When the cobalt nickel zinc carbide Co11NiZn4C2 (space group I4mm) is calculated with SevenNet-0 (machine-learned potential), the formation energy is 0.0 eV per atom.